First-principles data

Ta5N6 in P63/mcm, Os_i diffusion by optB86b-vdW on r2SCAN geometries (remark: not checked against measurements; may be a little too low, as the path may rely on the cell's periodic images) → Em in the (001) plane 3.15 eV, upper-bound activation energy for migration in three dimensions 4.67 eV, dissolution energy of Os at the rate-limiting saddle point (reference: bulk osmium) 8.47 eV
Mo2C (dimolybdenum carbide) in Pbcn, vanadium diffusion by exchange with a vacancy, on the Mo site, paired with a V_Mo, axes a < c < b by RPBE on r2SCAN geometries (remark: not checked against measurements; a structure wasn't relaxed in its final electronic state; activation energies built on it missed their lab check) → migration barrier Em (∥ [001]) 2.52 eV, in-plane (010) migration barrier, upper bound 2.55 eV, upper-bound activation energy for migration in three dimensions 2.61 eV, maximum saddle-point energy of the dopant-moving jumps, with the lowest dopant–vacancy pair as zero 2.36 eV
RhAl in Pm-3m, Na migration by the vacancy mechanism, on Al's site, paired with a vacancy of Al by optB86b-vdW on r2SCAN geometries (remark: not checked against measurements; an upper bound; activation energies built on it missed their lab check) → migration barrier in all three dimensions 1.94 eV, maximum saddle-point energy of the dopant-moving jumps, with the lowest dopant–vacancy pair as zero 1.60 eV
IrSi (iridium monosilicide) in Pnma, Fe diffusion by exchange with a vacancy, substitutional on the Ir site, paired with an Ir vacancy, b < a < c setting by RPBE on r2SCAN geometries (remark: not checked against measurements; an upper bound; activation energies built on it missed their lab check) → migration barrier Em (∥ [010]) 2.58 eV, in-plane (100) migration barrier, upper bound 2.75 eV, upper-bound activation energy for migration in three dimensions 2.88 eV, maximum saddle-point energy of the dopant-moving jumps, with the lowest dopant–vacancy pair as zero 2.36 eV
Mo3Si in Pm-3n, Hf migration by the vacancy mechanism, on Mo's site, paired with a vacancy of Mo by optB86b-vdW on r2SCAN geometries (remark: not checked against measurements; activation energies built on it missed their lab check) → migration barrier in all three dimensions 3.47 eV, maximum saddle-point energy of the dopant-moving jumps, with the lowest dopant–vacancy pair as zero 3.47 eV
NbC (niobium carbide) in Fm-3m, Cr_i diffusion by RPBE on r2SCAN geometries (remark: not checked against measurements; the ideal crystal is unstable in this method) → migration barrier in all three dimensions 1.26 eV, dissolution energy of Cr at the rate-limiting saddle point (reference: bulk chromium) 6.94 eV
RuSi in Pm-3m, Sn migration by the vacancy mechanism, starting from Sn on Ru's site and a vacancy of Ru, whose lowest pair has Sn moved to Si's site by PBEsol on r2SCAN geometries (remark: not checked against measurements; an upper bound; activation energies built on it missed their lab check) → migration barrier in all three dimensions 3.46 eV, maximum saddle-point energy of the dopant-moving jumps, with the lowest dopant–vacancy pair as zero 1.15 eV
WC-type tantalum nitride, Ta-vacancy-assisted migration of Ta-site Au, path: the lowest for long-range travel within one plane by PBEsol (remark: not checked against measurements) → migration energy barrier 2.93 eV